tetragonal Ti2NbBi [P42/mmc], (201) surface; LDA; WF 4.11 eV
hexagonal Cd2Ti3O8 [P63mc], (0001) surface; r²SCAN (remark: may be polar); E_surf 0.95 J m⁻²
orthorhombic K2MnSe2 [Ibam]; r²SCAN+rVV10; net magnetic moment μ 0.00 μ_B/atom
orthorhombic Sc2CuSi3 [Fmmm]; r²SCAN; λ × mean-squared phonon energy 179 meV²; ω_log (r2SCAN, with any SOC correction) 22.3 meV
AgBiTe2 [I-42d]; r²SCAN+rVV10 with the gap of HSE06, with independent particles; extinction coefficient k of the film at 248 nm 1.70; 248 nm refractive index (RI) of the film 2.09
Mg2Mn3O8 [C2/m]; r²SCAN+U; calculated E_g^dir 2.62 eV
cubic Cs2NaInCl6 [Fm-3m]; DD-r²SCANH with spin-orbit coupling; lowest direct band-to-band transition energy minus band gap in DD-r2SCANH 0.00 eV
BeSiSb2 [I-42d]; r²SCAN; phonon thermal conductivity κ_ph in the direction where it is highest, from the Boltzmann equation with r2SCAN at 300 K 82.67 W/(m K)
monoclinic Ca2Si2AsP3 [C2], (11-1) surface; r²SCAN; E_surf 0.69 J m⁻²
ScRhTe [F-43m]; HSE06; calculated E_g^dir 1.07 eV; density ρ 7.48 g/cm³; E_compound − E_competing phases -135 meV atom⁻¹
rhombohedral Pd3Se8 [R-3]; r²SCAN; relative spread of the superconducting gap over the Fermi surface (r2SCAN, with any SOC correction) 28 %; intrinsic London penetration depth from r²SCAN, with any correction for spin-orbit coupling 87 nm; clean-limit coherence length (r2SCAN, with any SOC correction) 149 nm; λ⟨ω²⟩ (r2SCAN, with any SOC correction) 137 meV²; ω_log (r2SCAN, with any SOC correction) 11.7 meV
rhombohedral Ti8C5 [R-3m]; r²SCAN; formation enthalpy -0.85 eV atom⁻¹
trigonal Tl2SnP2S6 [P-3m1]; HSE06; calculated E_g^dir 1.26 eV; calculated SOC-corrected band gap 1.02 eV
defect chalcopyrite HgIn2Te4 [I-4]; r²SCAN+rVV10; static dielectric constant 13.9; vs experiment: HgIn2Te4 (defect stannite, I-42m): static permittivity 9.64 (single crystal, along c, 300 K, infrared reflectivity)
monoclinic Mg4ZnO5 [C2/m]; HSE06; calculated E_g^dir 5.78 eV; density ρ 4.30 g/cm³; E_compound − E_competing phases 24 meV atom⁻¹
Rb2Zn3O4 [C2/c]; r²SCAN; net magnetic moment μ 0.00 μ_B/atom
kesterite Cu2BeSnS4, temperature: 300; r²SCAN; lattice thermal conductivity along the c axis at 300 K (BTE, r2SCAN) 6.97 W/(m K); lattice thermal conductivity enhancement on isotopic purification at 300 K (r2SCAN) 1.16 %
monoclinic Zr4C2O [C2/m]; r²SCAN; density ρ 6.61 g/cm³; E_compound − E_competing phases 55 meV atom⁻¹; atomisation energy per atom 7.26 eV atom⁻¹; DOS(E_F) 0.35 per eV per atom
Chevrel-phase NdMo6S8, wavelength: 633, thickness: 10; r²SCAN+rVV10; lowest plasma energy ħω_p over all polarisations 1.09 eV; ratio of the two largest principal plasma energies (smaller/larger) 0.53; 633 nm reflectivity 45 %; localized surface plasmon resonance quality factor −ε_1/ε_2 at 633 nm 0.00; L* colour parameter 72; CIELAB red–green component -1
rhombohedral FeGaO3 [R-3]; r²SCAN+U; formation enthalpy -1.90 eV atom⁻¹
Mg2Cd2Te3Se [C2]; r²SCAN+rVV10; V/N 32.3 Å³/atom
trigonal NiAsO3 [P-31m]; HSE06; wavenumber of the most intense Raman band calculated with HSE06 852 1/cm; Raman scattering efficiency of the strongest peak above 50 cm⁻¹ (HSE06) 584.2 10⁻⁹ per cm and steradian; total Raman scattering efficiency above 50 cm⁻¹ (HSE06, LO modes excluded) 1293.6 10⁻⁹ per cm and steradian; strongest-peak-to-total Raman area ratio A_peak/A_total (HSE06) 45 %; ω_max(Γ) in HSE06 without LO-TO splitting 852 1/cm
delta-MoN [P63mc]; r²SCAN; net magnetic moment μ 0.00 μ_B/atom
orthorhombic Al2SiTe [Pna21]; r²SCAN+rVV10; formation enthalpy -0.17 eV atom⁻¹